| Crystal | Space group | System | Theory | Remark | Result |
|---|---|---|---|---|---|
| amorphous Ta2O5 with 4.7 OH/nm² | - | reaction O-H* + HfCp(OMe)3 → O-Hf(C5H5)(OMe)2* + MeOH (HfCp(OMe)3 = (cyclopentadienyl)trimethoxohafnium), A = 1.27 nm², P = 10 Pa | transition-state theory on rev-vdW-DF2//r2SCAN+rVV10 | this method missed its lab check on sticking probabilities; includes a rearrangement of the surface; one patch of a glass that a learned potential made; the slab has a lower form; with estimated vibrations | log10 of net reaction events per site per second at 150 °C, disregarding competing reactions 4.1; log10 of net reaction events per site per second at 250 °C, disregarding competing reactions 4.1; log10 of net reaction events per site per second at 350 °C, disregarding competing reactions 3.9; log10 of net reaction events per site per second at 450 °C, disregarding competing reactions 3.0 |
| zinc-doped ZrO2, monoclinic P21/c polymorph, 9.38% cation-site substitution, 4.69% of O sites vacant as compensation | - | no applied stress, one SQS realization with cell contents Zr29Zn3O61 | hybrid DFT (HSE06) | - | mean static dielectric constant at fixed strain 19.2; lowest principal clamped static permittivity ε^S 16.9; intermediate principal static dielectric constant at constant strain 20.1; highest principal static relative permittivity at constant strain 20.5 |
| (111) surface of silicon with every outermost atom terminated by a single hydrogen atom | - | etch step (*Si)GeH3 + HF(g) + H2O(g) → *SiH + GeH3F(g) + H2O(g) (HF breaking the last Ge-Si back bond, with H2O as the proton's relay), periodic slab with a lateral area of 1.15 nm² | r2SCAN+rVV10 | the saddle covers only part of the step | zero-point vibrational energy (ZPVE) correction to the barrier height from the adsorbed state 0.02 eV; zero-point energy correction to the TS energy with respect to the isolated reactants 0.15 eV |
| amorphous InGaZnO4 with 6.9 OH per nm² | - | reaction O-ZnEt* + H2O → O-Zn(OH)* + C2H6 (co-reactant's ligand exchange; following O-H* + ZnEt2 → O-ZnEt* + C2H6; the grafted Zn is bonded to two O of the surface), 1.16 nm² cell | RPBE//r2SCAN+rVV10 | not checked against measurements; one patch of a glass that a learned potential made | reactant adsorption energy (negative if bound) -0.21 eV; energy change on going from the separated reactants to the separated products 0.34 eV; reaction energy at the most stable site found, from separated reactants to separated products -0.80 eV; energy change from separated reactants to products still adsorbed on the surface 0.45 eV; desorption energy E_des (gaseous product) -0.11 eV |
| clean Ag(100) surface after uptake of 9.0 Cl atoms/nm² | - | removal of one surface atom as Ag(g), lateral cell area of 1.33 nm² | r2SCAN+rVV10 | not checked against measurements; a rebuilt layer, which a real surface needn't reach; an upper bound | lowest-energy removal cost among the sites examined, any ligands taken off the surface 3.17 eV |
| gaseous In(OSiMe3) | - | name: (trimethylsiloxo)indium | ωB97M-V//ωB97X-D3(BJ) | not checked against measurements | ionization energy (adiabatic) 8.50 eV |
| a 5-atom Ti cluster on graphene | - | lowest form found, unreacted with the surface | r2SCAN+rVV10 | this method missed its lab check | binding energy per atom relative to isolated adatoms (positive = bound) 1.44 eV; energy cost of splitting off one atom as an isolated adatom 2.03 eV; energy per atom above the bulk-metal reference 1.97 eV; average binding energy per atom of the supported cluster, free-atom reference (positive = bound) 2.91 eV; energy required to break up into separate 3- and 2-atom clusters on the surface 2.33 eV |
| amorphous 2:3:1 indium-gallium-zinc oxide | - | O atom (bonded to 1 In and 2 Ga; 2.77 Å from the defect) at an O vacancy holding one H (charge -1; as H on metal; the missing O was bonded to 2 In and 1 Ga; nearest metals Ga at 1.8 Å, In at 2.2 Å, In at 2.2 Å, Ga at 3.4 Å and In at 3.5 Å) | LAK on r2SCAN geometries | such values missed their lab check; a learned potential made the glass; it may ionize in a larger cell; metals trap two of the electrons, and in HSE06 such forms are almost never as stable as charge +1; includes a lasting rearrangement of the glass | ¹⁷O quadrupolar coupling constant C_Q 4.54 MHz |
| a-InZnO (In:Zn = 1:1) | - | O atom (bonded to 3 In and 1 Zn; 3.89 Å from the defect) at interstitial H (charge -1; as H on metal; nearest metals In at 1.8 Å, Zn at 1.9 Å, In at 2.5 Å, In at 2.8 Å and Zn at 2.8 Å) | HSE06 on r2SCAN geometries | such values missed their lab check; a learned potential made the glass; usually not the lowest form at this charge | ¹⁷O quadrupolar coupling constant C_Q -1.76 MHz |
| C2H2 adsorbate on dimerized Si0.5Ge0.5(100), 2×1 reconstruction, every dimer atom carrying exactly one H | - | adsorbed as the whole molecule, 0.82 per square nanometre | r2SCAN+rVV10 | one random arrangement of the alloy; at best metastable, as a reacted form is lower in r2SCAN+rVV10 | d_min(H_ads···H_surf), nonbonded 2.44 angstrom; largest change in carbon-carbon bond length on adsorption 0.001 angstrom; largest change in C-H bond length on adsorption 0.000 angstrom |
| cubic AlP | F-43m | Te on P's site at the intrinsic stacking fault on (111), charge state +1 | r2SCAN (VASP) | not checked against measurements; uncertain by about 0.005 eV from the potential step across the fault | dopant segregation energy at the site closest to the fault plane, taken from the side of the polar fault with the lower dopant energy, negative values meaning segregation is favored 0.030 eV; dopant segregation energy at the most favorable site near the fault, taken from the side of the polar fault with the lower dopant energy, negative values meaning segregation is favored -0.012 eV |
| cyclo[C(CH2CH2)CH(O)CHCHCHCH]* + O* → cyclo[C(CHCH2)CH(O)CHCHCHCH]* + OH* on Ru(10-15) | - | - | RPBE//rev-vdW-DF2 | a lower path, on which other bonds change too, may exist | activation energy Ea (reference: reactants adsorbed separately) 1.93 eV |
| NH3 adsorbed on bare TiN(100) | - | coverage 0.86 per nm², intact | RPBE | - | shortest bond length between an N atom of the adsorbate and an Ti atom of the surface 2.38 angstrom |
| Sn_Mo at the (112)[1-10] symmetric tilt grain boundary in C11b MoSi2 | - | most compressed Mo substitutional site, solute coverage 1/0.82 nm⁻² | DFT (r2SCAN) | not checked against measurements; the solute relaxes over 1 Å off that site | impurity segregation energy with respect to a substitutional lattice site in bulk MoSi2 (negative if bound) -1.73 eV |
| Al(EtCp)I adsorbed on Al/Ni-terminated NiAl(110) | - | - | rev-vdW-DF2 | some starts fell apart, so it may be short-lived | sum of net atomic Bader charges over the adsorbate 0.28 e; change in work function due to adsorption of one adsorbate per 0.94 nm² -0.43 eV; highest harmonic wavenumber of the adsorbate 3127 cm^-1 |
| orthorhombic Ca3Tl5 | Cmcm | r²SCAN geometry, b < a < c setting | LAK + Boltzmann transport with a constant mean free path | the same calculation in r2SCAN missed its lab check | nH(295 K) from the magnitude of the mean Hall coefficient 5.87 ×10²² cm⁻³; Hall mobility μH at 295 K per nanometer of mean free path 0.396 cm²/(V s) |
| Ni(OH)⁺ formation from gas-phase NiO(OH) (e⁻ + NiO(OH) → Ni(OH)⁺ + O + 2e⁻) | - | - | B2GP-PLYP-D3(BJ)//ωB97X-D3(BJ) | not checked against measurements | thermochemical onset at 0 K 11.97 eV |
| β-Si3N4 | - | defect pair of nitrogen-site oxygen and an oxygen interstitial, charge 0, spin 1/2, on the N site with 3 Si at a mean 1.73 Å, about Cs symmetry, nucleus: N with 3 Si at 1.71 to 1.74 Å, 2.58 Å from the atom with the most spin | r2SCAN on HSE06 geometries | - | ¹⁴N nuclear quadrupole coupling constant -1.96 MHz; spin-up minus spin-down electron count in the atom's Voronoi cell 0.046 electrons |
| reaction SiCl* + H* → HCl* + Si* on Si-terminated TiSi(210) (axes b < c < a) | - | - | optB88-vdW//rev-vdW-DF2 | not checked against measurements | ΔrE for separately adsorbed species 1.04 eV |
| the reaction H2* → 2 H* on Si-terminated tetragonal WSi2(112) | - | - | rev-vdW-DF2 | this method missed its lab check | activation barrier relative to the adsorbed reactant 0.65 eV; ETS − E(gas-phase reactant) 0.59 eV |
| Re3B | Cmcm | - | LAK | not checked against measurements; the lattice has imaginary phonons at 295 K in one or more functionals | ballistic conductance per unit area across the (001) plane 0.843 ×10¹⁵ S/m²; ballistic conductance per unit area across the (100) plane 0.912 ×10¹⁵ S/m²; ballistic conductance per unit area across the (010) plane 0.518 ×10¹⁵ S/m²; ballistic conductance per unit area across the (110) plane 0.889 ×10¹⁵ S/m²; ballistic conductance per unit area across the (101) plane 0.927 ×10¹⁵ S/m²; ballistic conductance per unit area across the (011) plane 0.772 ×10¹⁵ S/m² |
| breakdown of CCC already adsorbed on Al-terminated Al3Ti(110) into C2* and adsorbed C | - | - | rev-vdW-DF2 | this method missed its lab check; the surface itself rearranges; the barrier may be too low, as DFT didn't follow the whole path | activation barrier relative to the adsorbed reactant 2.37 eV |
| AlCl2 + CH3Cl abstraction channel of the gas-phase AlCl3 + CH3 reaction | - | - | transition-state theory with Eckart tunneling on r2SCAN-D4//ωB97X-D3(BJ) | - | base-10 logarithm of the limiting high-pressure rate constant k∞ in cm³ molecule⁻¹ s⁻¹ at 100 °C -28.1; base-10 logarithm of the limiting high-pressure rate constant k∞ in cm³ molecule⁻¹ s⁻¹ at 200 °C -24.2; base-10 logarithm of the limiting high-pressure rate constant k∞ in cm³ molecule⁻¹ s⁻¹ at 300 °C -22.0; base-10 logarithm of the limiting high-pressure rate constant k∞ in cm³ molecule⁻¹ s⁻¹ at 400 °C -20.5 |
| ZB AlN containing 16.7% zinc and 8.33% vanadium (cation basis) | - | no applied stress, one SQS realization with cell contents Al36Zn8V4N48 | r2SCAN+rVV10 | - | cell volume normalised by the number of cation sites 21.42 Å³ |